Formula, Symmetry, System, Method, Result, experiment
MgAg7BeIn23As16Se16, P1, -, HSEsol, formation enthalpy -0.46 eV/atom, -
brizziite (NaSbO₃), -, start: r²SCAN, G₀W₀@r2SCAN, smallest vertical quasi-particle gap at the G₀W₀ level with an r²SCAN reference 5.46 eV; r2SCAN-based G0W0 direct–fundamental gap difference 0.17 eV, band gap = 3.6 eV (ilmenite)
trigonal CsTh₂Zr₃N₆, No. 164, -, r2SCAN+rVV10, bulk elastic modulus 154 GPa, -
orthorhombic Al₅O₆(AsO₄), No. 31, -, r²SCAN, formation enthalpy -2.85 eV/atom, -
monoclinic Mn₉Fe₁₁Ge₁₂, No. 12, -, r²SCAN, bulk elastic modulus 102 GPa, -
Sr2RuH6, Fm-3m, "neutral Ru vacancy, Ru-rich", r²SCAN, energy of formation 4.27 eV, -
ScTcN2, Pnma, -, r²SCAN, modulus of rigidity 166 GPa; elastic modulus 410 GPa, -
tetragonal CuZn₂AlTe₄, No. 121, -, r²SCAN, ρ 5.43 g/cm³; E_compound − E_competing phases 0 meV/atom; atomisation energy per atom 2.94 eV/atom, -